Calculations on AlB8TaTi2 (#191) with MS2 yield a density of states within about 0.4 eV of the Fermi energy of 0.210 states/eV per atom.
With HSE12s, we obtain for SSeTe4Zr2 (#6) a density of states within about 0.4 eV of the Fermi energy of 0.125 states/eV per atom.
Calculations on Zr2GaC (C2/m) with BEEF-vdW yield a density of states within about 0.4 eV of the Fermi energy of 0.397 states/eV per atom.
Calculations on Au2MoTa3 (#38) with MN15-L yield a density of states within about 0.4 eV of the Fermi energy of 0.634 states/eV per atom.
Calculations on Cu3O5Sr2 (#65) with GGA-PBEsol yield a density of states within about 0.4 eV of the Fermi energy of 0.271 states/eV per atom.
Calculations on Ga4N3As (Cm) with AM05 yield a density of states within about 0.4 eV of the Fermi energy of 0.062 states/eV per atom.
With GGA-PBEsol, we obtain for AsBaGe2PRu4Sr (#38) a density of states within about 0.4 eV of the Fermi energy of 0.465 states/eV per atom, a G_VRH of 57.82 GPa, a polycrystalline Young's modulus (Hill) of 140.8 GPa, a highest Gamma-point phonon wavenumber of the calculated cell of 388.2 cm^-1, a ΔE_mix vs. Amm2 Sr2Ru4Ge2AsP and Amm2 Ba2Ru4Ge2AsP of 11.00 meV/atom and a ν (Hill average) of 0.218.
With TASK, we obtain for CaNiOS (#36) a density of states within about 0.4 eV of the Fermi energy of 0.802 states/eV per atom.
Calculations on BiSc2Te (#12) with vdW-DF-cx yield a density of states within about 0.4 eV of the Fermi energy of 0.620 states/eV per atom.
With GGA-PBEsol, we obtain for Y6CN2O3 (C2/m) a density of states within about 0.4 eV of the Fermi energy of 0.196 states/eV per atom, a G_VRH of 110.8 GPa, a polycrystalline Young's modulus (Hill) of 269.8 GPa, a highest Gamma-point phonon wavenumber of the calculated cell of 531.9 cm^-1, a ΔE_mix vs. R-3m Y2NO and R-3m Y2CO of -29.90 meV/atom and a ν (Hill average) of 0.217.
Calculations on NiRh5 (#123) with rVV10 yield a density of states within about 0.4 eV of the Fermi energy of 1.528 states/eV per atom.
With optB86b-vdW, we obtain for Ir7NiTa4 (#12) (ε_biax = +2% in the (001) plane) a density of states within about 0.4 eV of the Fermi energy of 0.609 states/eV per atom.